DFT results

## NbWCN(11-20) surface [P3m1, No. 156], film 4.4 angstroms in thickness
PBE results
surface energy γ: 3.20 J/m2

## CoFe(11-20) surface [P-6m2, No. 187], film 8.6 angstroms in thickness
PBE results
remark: doubtful
surface energy γ: 3.34 J/m2

## Pt2GeSi [Pmn21], (100) surface, 7.3 Å film
optB88-vdW results
remark: doubtful: it includes the strain energy of another functional's geometry
surface energy γ: 1.39 J/m2

## Cd2ZnSeTe2(010) surface [Imm2, No. 44], film 4.3 angstroms in thickness
SevenNet-0 (machine-learned potential) results
surface energy γ: 0.15 J/m2

## ordered ZnS0.8Se0.2(11-20) surface [R3m, No. 160], film 5.8 angstroms in thickness
PET-MAD-S 1.6 (machine-learned potential) results
surface energy γ: 0.55 J/m2

## PtCu2(100) surface [I4/mmm, No. 139], film 5.5 angstroms in thickness
PBEsol results
surface energy γ: 2.00 J/m2

## rutile TiO2 [P42/mnm], (100) surface, 11.6 Å film
LDA results
remark: doubtful: it includes the strain energy of another functional's geometry
surface energy γ: 1.06 J/m2
observed: TiO2 (rutile, P42/mnm): mean surface energy = 2.2 J/m² (calorimetry)

## CuPt-type In0.5Ga0.5As(11-20) surface, film 8.4 angstroms in thickness
PET-OMAD-S (machine-learned potential) results
surface energy γ: 0.52 J/m2

## CoCuSi4(11-20) surface [R-3m, No. 166], film 3.8 angstroms in thickness
PBE results
remark: doubtful: it includes the strain energy of another functional's geometry
surface energy γ: 1.23 J/m2

## ordered Sn0.4Ge0.6Se0.4Te0.6(010) surface [Cm, No. 8], film 6.3 angstroms in thickness
PBE results
remark: doubtful: it includes the strain energy of another functional's geometry
surface energy γ: 0.26 J/m2

## Ga6P3Sb2As(100) surface [C2, No. 5], film 12.3 angstroms in thickness
r²SCAN results
surface energy γ: 0.62 J/m2

## ordered Al0.5Ga0.5N(11-20) surface [P3m1, No. 156], film 9.4 angstroms in thickness
PBEsol results
surface energy γ: 2.13 J/m2